First-principles data

Compound; System; Functional; Mean length of its Pt-Pt bonds to the surface before the kick [angstrom]; Bader partial charge on the recoil platinum atom before it is kicked [e]; pre-recoil average Bader net charge of the platinum atoms bonded to it [e]
bare Pt(111) surface; recoil ejection of Pt from the surface, kick along the outward normal to the outermost Pt, 9 Pt-Pt bonds to the surface, 0.80 nm² cell at 0 K; r2SCAN meta-GGA; 2.78; -0.05; -0.02